Simulation summary

| formula | symmetry | method | result |
|---|---|---|---|
| La-Ir-Cu-Ga compound La₂Ir₄CuGa₃ | P-4m2 | r²SCAN | R(450 nm) 55 %; R(550 nm) 56 %; R(633 nm) 55 %; R(650 nm) 55 % |
| zirconium indium nitride Zr₃InN | R-3c | r²SCAN | reflectance dip wavelength 620 nm; dip reflectance 45 % |
| AgTiTe3 | P21/m | r²SCAN+rVV10 | calculated VBM–CBM gap 0.00 eV |
| vanadium ruthenium silicide V₂Ru₅Si | Pbam | r²SCAN | interband part of Im ε(ω) at a photon energy of 0.5 eV 42; interband part of Im ε(ω) at a photon energy of 0.75 eV 48; interband part of Im ε(ω) at a photon energy of 1 eV 43; interband part of Im ε(ω) at a photon energy of 1.25 eV 42; interband part of Im ε(ω) at a photon energy of 1.5 eV 55; interband part of Im ε(ω) at a photon energy of 2 eV 48 |